Task: estimate the SCAN result for HfSnO4 (space group Cmmm) (at the lattice parameters of GeSnO4).
Answer: calculated smallest direct gap 3.896 eV

Q: What does rev-vdW-DF2 give for CdI2-type CoBr2?
A: The lowest optical phonon at the zone centre (negative if imaginary) is 95.09 cm⁻¹.

Task: estimate the r2SCAN result for Y2Sc2AlInN6 (space group P2/m) (remark: doubtful).
Answer: hole mass (harmonic mean over directions) 0.497 m_e

Task: estimate the GFN1-xTB (tight binding) result for PbSi3C4 (space group Amm2).
Answer: volume 12.5 Å³ per atom

Q: What does LDA give for KNbSe3 (space group R3m)?
A: The volume is 25.4 Å³ per atom.

Task: estimate the LDA result for rock-salt LaBi.
Answer: density of states within about 0.2 eV of the Fermi level 0.140 states/eV per atom

Q: What does PET-OMAD-S (machine-learned potential) give for MgRuAs2 (space group R3m)?
A: The lowest optical phonon at the zone centre (negative if imaginary) is 19.00 cm⁻¹.

Q: What does PBE give for MnZnS2 (space group Cm) (ε_biax = +0.5% in the (001) plane)?
A: The longest distance from Mn to its first shell of neighbours is 2.413 Å and the strain normal to the (001) plane is -0.373 %.

Q: What does PBE give for K4Na4SiGe3As8 (space group C2) (-3.6% biaxial strain in the (001) plane)?
A: The energy relative to the unstrained cell is 8.549 meV/atom and the mean in-plane stress, positive in tension is -1.337 GPa.

Q: What does PBEsol give for Mg2PbPBr3 (space group P4/mmm)?
A: The energy of formation is -0.90 eV per atom.

Q: What does PET-OMat-S (machine-learned potential) give for Hf2NP (space group R-3m)?
A: The bulk modulus is 185 GPa.

Q: What does SevenNet-0 (machine-learned potential) give for TaInO2 (space group P-6m2)?
A: The lowest optical phonon at the zone centre (negative if imaginary) is 22.11 cm⁻¹.